DFT results

* tetragonal WMoAl2 in P4mm, (110) surface plane, 4.6 Å thin film: DFT (PBEsol) surface formation energy 2.0 J/m2
* tetragonal TiAgAl2 in I-4m2, V_Al^0 (site 2 of 2), 36-atom supercell, elemental reference states: PET-MAD-S 1.6 (machine-learned potential) E_form 1.9 eV